First-principles data

Formula  Space group  measured  Functional  Remark  Result
monteponite (cadmium oxide)  -  -  PBEsol  doubtful  Poisson's ratio (Voigt–Reuss–Hill average) 0.354; polycrystalline longitudinal sound velocity 5.069 km/s
cubic CaTiO3  Pm-3m  CaTiO3 (perovskite, Pnma): Poisson's ratio 0.25, longitudinal speed of sound 8.84 km/s (isotropic aggregate value), transverse speed of sound 5.07 km/s (isotropic aggregate value), Debye temperature 750 K (from elastic constants, from room-temperature mean sound velocity)  PBEsol  -  Poisson's ratio (Voigt–Reuss–Hill average) 0.255; polycrystalline longitudinal sound velocity 9.215 km/s; speed of sound (shear waves, polycrystal) 5.285 km/s; Debye characteristic temperature from elastic data 777.7 K